Simulation summary

* KFe2S3 in Cmcm, (110) surface, 6.7 Å film: LDA (remark: doubtful) density of electronic states g(E) within roughly 0.2 eV on either side of the Fermi level 0.511 states/eV per atom
* IrCoSi2 in Pmc2_1, no. 26: PBE density of electronic states g(E) within roughly 0.2 eV on either side of the Fermi level 0.337 states/eV per atom
* PtCuAl3 in P3m1: PBE density of electronic states g(E) within roughly 0.2 eV on either side of the Fermi level 0.206 states/eV per atom
* Ca2N in R-3m, no. 166: r2SCAN density of electronic states g(E) within roughly 0.2 eV on either side of the Fermi level 0.267 states/eV per atom, average band velocity magnitude at E_F 5.126 10⁵ m/s
* RuNiSi4 in P4/mmm, no. 123, (101) surface plane, 6.3 Å film: PBEsol density of electronic states g(E) within roughly 0.2 eV on either side of the Fermi level 0.419 states/eV per atom
* TiSi in Fm-3m, no. 225, (110) surface plane, 9.0 Å film: r2SCAN density of electronic states g(E) within roughly 0.2 eV on either side of the Fermi level 0.596 states/eV per atom
* HfSn2, film with its surfaces parallel to the (0001) planes, about 13 Å thick, with In for the outermost Sn: r2SCAN density of electronic states g(E) within roughly 0.2 eV on either side of the Fermi level 0.585 states/eV per atom
* CaCoNiP2 in I-4m2, no. 119: PW91 density of electronic states g(E) within roughly 0.2 eV on either side of the Fermi level 0.733 states/eV per atom
* TiMoN2 in P-3m1, no. 164, (10-10) surface plane, 7.4 Å film: PBE density of electronic states g(E) within roughly 0.2 eV on either side of the Fermi level 0.576 states/eV per atom
* NiCuAl2 in Cm, no. 8: BLYP density of electronic states g(E) within roughly 0.2 eV on either side of the Fermi level 0.237 states/eV per atom, average band velocity magnitude at E_F 8.302 10⁵ m/s
* CrVP2 in Imm2, no. 44, (010) surface plane, 4.7 Å film: LDA (remark: doubtful) density of electronic states g(E) within roughly 0.2 eV on either side of the Fermi level 1.275 states/eV per atom
* W2GeSi3 in Amm2, no. 38: rSCAN (remark: doubtful) density of electronic states g(E) within roughly 0.2 eV on either side of the Fermi level 0.095 states/eV per atom